First-principles data

Ni<sub>2</sub>Al<sub>3</sub> (P-3m1), vacancy-assisted rhodium migration, substitutional on the Ni site, paired with V_Ni by RPBE on r2SCAN geometries (remark: not checked against measurements) → E<sub>b</sub>(solute–vacancy), with E<sub>b</sub> > 0 for attraction 0.04 eV
WC (P-6m2), Zn migration by the vacancy mechanism, on W's site, paired with a vacancy of W by DFT (r2SCAN) (remark: not checked against measurements) → E<sub>b</sub>(solute–vacancy), with E<sub>b</sub> > 0 for attraction 0.62 eV